Simulation summary

| compound | system | functional | remark | isotropic Si-29 hyperfine coupling constant of the atom with the largest spin density, charge state +1 [MHz] |
|---|---|---|---|---|
| O vacancy near the interface of a ZrO₂ and SiO₂ bilayer on Si(001), ZrO₂ outermost | 2.3 Å into amorphous SiO₂ from interface 3 (second SiO₂/ZrO₂ interface), site bonded to 2 Si | HSE06 | one site in one model; this method missed its lab check | -1104.7 |
| oxygen vacancy near the interface of silicon (110) with SiO₂ | site in the amorphous SiO₂ film, 2.6 Å off interface 2, CN = 2 (Si) | HSE06 | one site in one model; the carrier is trapped on other atoms nearby; its rebonding leaves an atom further out short of a bond; this method missed its lab check | -275.7 |